DFT results

Task: estimate the r2SCAN on r2SCAN+rVV10 geometries result for a C atom (in C8H21HfN2O2; bonded to 2 H, O and C; one of 2 alike) of the adsorbed product of the step O-Hf(NEtMe)3* + glycol → O-Hf(NEtMe)2(OCH2CH2OH)* + HNEtMe (earlier: Hf(NEtMe)4 binds at O-H and loses NEtMe as HNEtMe) on OH-terminated α-cristobalite SiO<sub>2</sub>(101) bearing 4.9 single Si–OH groups per square nanometer (at a coverage of 0.61/nm²) (remark: the product may have lower forms).
Answer: Bader charge on C in the ground state 0.61 e, Q<sub>Bader</sub> of C (final state, incl. core-hole charge) -0.54 e, Bader electron gain ΔN of the adsorbate in response to core ionization (overestimates the transferred charge) 0.11 and full span of initial-state C 1s XPS shifts within the set of like atoms (highest − lowest) 0.10 eV

Q: What does r2SCAN on r2SCAN+rVV10 geometries give for a C atom (in C2H6N; bonded to 3 H and N, and to La of the surface; C-N 1.47 Å, C-surface La 3.06 Å) of the adsorbed product of the step Hf(NMe2)4 → Hf(NMe2)3* + NMe2* on bare hexagonal La2O3(0001) (coverage 0.83 per nm²) (remark: the product may have lower forms; a little less sure, as it converged slowly)?
A: The Q<sub>Bader</sub> of C (final state, incl. core-hole charge) is -0.79 e and the Bader electron gain ΔN of the adsorbate in response to core ionization (overestimates the transferred charge) is 0.14.

Task: estimate the r2SCAN on r2SCAN+rVV10 geometries result for a C atom (in C6H16NSi; bonded to 3 H and C; one of 4 alike) of reacted SiH3(NiPr2) (split into C6H16NSi (on Mo) and H (on Mo)) on pristine Mo(110) (at a coverage of 0.89/nm²) (remark: other products may be lower).
Answer: Bader charge on C in the ground state -0.01 e and full span of initial-state C 1s XPS shifts within the set of like atoms (highest − lowest) 0.11 eV

Q: What does r2SCAN on r2SCAN+rVV10 geometries give for a C atom (in C5H5Mg; bonded to H and 2 C, and to Zn of the surface) of reacted MgCp2 (split into C5H5Mg (on O and Zn) and C5H5 (on In)) on clean amorphous InGaZnO<sub>4</sub> surface (at a coverage of 0.86/nm²) (remark: one small patch, and a learned potential made the glass; other products may be lower)?
A: The Bader charge on C in the ground state is -0.29 e, the Q<sub>Bader</sub> of C (final state, incl. core-hole charge) is -1.32 e and the Bader electron gain ΔN of the adsorbate in response to core ionization (overestimates the transferred charge) is 0.25.

Q: What does r2SCAN on r2SCAN+rVV10 geometries give for a C atom (bonded to H, O and C, and to 2 Ru of the surface) of intact adsorbed butanal on bare Ru(0001) (coverage 0.99 per nm²)?
A: The Bader charge on C in the ground state is 0.39 e, the Q<sub>Bader</sub> of C (final state, incl. core-hole charge) is -0.49 e and the Bader electron gain ΔN of the adsorbate in response to core ionization (overestimates the transferred charge) is 0.89.

Q: What does r2SCAN on r2SCAN+rVV10 geometries give for a C atom (in C3H9Si; bonded to 3 H and Si; one of 3 alike) of reacted SiMe3Cl (split into C3H9Si (on O) and Cl (on Zr)) on bare monoclinic-phase ZrO<sub>2</sub> (-111) substrate (at a coverage of 0.75/nm²) (remark: other products may be lower)?
A: The Bader charge on C in the ground state is -0.70 e, the Q<sub>Bader</sub> of C (final state, incl. core-hole charge) is -1.39 e, the Bader electron gain ΔN of the adsorbate in response to core ionization (overestimates the transferred charge) is 0.09 and the full span of initial-state C 1s XPS shifts within the set of like atoms (highest − lowest) is 0.36 eV.

Q: What does r2SCAN on r2SCAN+rVV10 geometries give for a C atom (bonded to 3 H and C; C-C 1.48 Å) of intact adsorbed acetylacetone (enol) on bare α-Al2O3(0001) (coverage 0.73 per nm²) (remark: at best metastable, as a reacted form is lower)?
A: The Bader charge on C in the ground state is 0.03 e, the Q<sub>Bader</sub> of C (final state, incl. core-hole charge) is -1.16 e and the Bader electron gain ΔN of the adsorbate in response to core ionization (overestimates the transferred charge) is 0.12.

Task: estimate the r2SCAN on r2SCAN+rVV10 geometries result for a C atom (bonded to 3 H and C) of intact adsorbed EtOH on am-HfO<sub>2</sub> with a surface OH concentration of 6.7 per nm² (at a coverage of 0.84/nm²) (remark: one small patch, and a learned potential made the glass).
Answer: Bader charge on C in the ground state -0.01 e, Q<sub>Bader</sub> of C (final state, incl. core-hole charge) -1.12 e and Bader electron gain ΔN of the adsorbate in response to core ionization (overestimates the transferred charge) 0.09

Task: estimate the r2SCAN result for C<sub>N</sub>–V<sub>O</sub> in sinoite (disilicon dinitride oxide) (charge +1, atom: C with 3 Si at 1.67 to 1.77 Å, part of the defect).
Answer: ground-state Bader charge of C -2.67 e

Q: What does r2SCAN on r2SCAN+rVV10 geometries give for a C atom (in C8H10O2Ru; bonded to 2 H, C and Ru; one of 2 alike) of the adsorbed product of the step Ru(dmbd)(CO)3 → Ru(dmbd)(CO)2* + CO* (dmbd = 2,3-dimethylbutadiene) on pristine W(110) (at a coverage of 0.88/nm²) (remark: the product may have lower forms)?
A: The Bader charge on C in the ground state is -0.10 e, the Q<sub>Bader</sub> of C (final state, incl. core-hole charge) is -1.21 e, the Bader electron gain ΔN of the adsorbate in response to core ionization (overestimates the transferred charge) is 0.85 and the full span of initial-state C 1s XPS shifts within the set of like atoms (highest − lowest) is 0.21 eV.

Task: estimate the r2SCAN on r2SCAN+rVV10 geometries result for a C atom (in C9H24HfN3; bonded to 2 H, N and C; one of 3 alike) of the adsorbed product of the step Si-H* + Hf(NEtMe)4 → Si-Hf(NEtMe)3* + HNEtMe on Si0.5Ge0.5(100)-(2×1), with one H on each dimer atom (coverage 0.82 per nm²) (remark: one random arrangement of the alloy; the product may have lower forms).
Answer: Bader charge on C in the ground state 0.45 e, Q<sub>Bader</sub> of C (final state, incl. core-hole charge) -0.71 e, Bader electron gain ΔN of the adsorbate in response to core ionization (overestimates the transferred charge) 0.16 and full span of initial-state C 1s XPS shifts within the set of like atoms (highest − lowest) 0.17 eV

Task: estimate the r2SCAN on r2SCAN+rVV10 geometries result for a C atom (bonded to 3 H and C) of intact adsorbed EtOH on pristine p(2×2)-reconstructed Ge(100) with buckled dimers (at a coverage of 0.78/nm²).
Answer: Bader charge on C in the ground state 0.07 e, Q<sub>Bader</sub> of C (final state, incl. core-hole charge) -1.14 e and Bader electron gain ΔN of the adsorbate in response to core ionization (overestimates the transferred charge) 0.15